Compound & Space group & System & Method & Remark & Change in the relaxed work of separation per Se atom (its segregation energy from the crystal to the new surface, negative if it embrittles) [eV] & Relative change in the relaxed work of separation (from the pure crystal's) [%] & Relaxed work of separation (both faces together) [J/m²] \\
\hline
aluminium nitride (AlN) & #186 & (10-10) cleavage with Se replacing N atoms at the fracture plane, wurtzite-type, 1 Se per 4 planar primitive cells (1.62 at./nm²), electrically neutral cell, fracture through the 1.79 Å gap between atomic planes, Al and N in the outermost layer of each face & PBEsol on rescaled r2SCAN geometries & not checked against measurements; may depend on the slab's thickness & -5.05 & -27.8 & 3.39 \\